missing oxygen atom in amorphous In-Ga-Zn oxide with In, Ga and Zn in the atomic ratio 1:1:4, site-averaged, EF at the CBM, relative to ½O2 by DD-PBE0 (remark: a learned potential made the glass; not checked against measurements) -> formation energy in charge state +2 4.32 eV
nitrided SiO2 on Si0.75Ge0.25(110) strained to Si, mean line of the regular Si atoms inside the amorphous SiO2 in a stack by PBEsol on HSE06 geometries (remark: one small model of the interface; the frozen core made Si's shifts 12% too large in test molecules) -> standard deviation of per-atom Si 2p shifts in the initial-state approximation 0.16 eV
reaction Ir(Cp)* + H* → Ir* + CpH* on Ir(111) by RPBE//rev-vdW-DF2 (remark: the saddle is only one stage's, and another may be higher; DFT didn't follow the whole path) -> E_act vs. separately adsorbed reactants 2.78 eV
molybdenum disilicide (MoSi2) [#139], freestanding 1.95-nm-thick (001)-oriented thin film, atomic layers: 15, termination: Si on Mo (both surfaces), as-cut outer layer spacing: 1.29 Å by DFT (r2SCAN) -> geometry-optimised interlayer separation (layers 1 and 2 from the top) 1.220 Å, geometry-optimised interlayer separation (layers 2 and 3 from the top) 1.275 Å, geometry-optimised interlayer separation (layers 3 and 4 from the top) 1.299 Å